* an interstitial H2 molecule in amorphous In-Zn oxide (In:Zn = 2:1), mean over sites beside voids: HSE06 (relaxed in HSE06) + transition-state theory with r2SCAN prefactors (remark: a learned potential made the glass; not checked against measurements; only 4 of 8 sites gave a value) decimal logarithm of the lowest-barrier H2 hopping rate per second at 100 °C, charge 0 0.3, decimal logarithm of the lowest-barrier H2 hopping rate per second at 250 °C, charge 0 3.7, decimal logarithm of the lowest-barrier H2 hopping rate per second at 400 °C, charge 0 5.6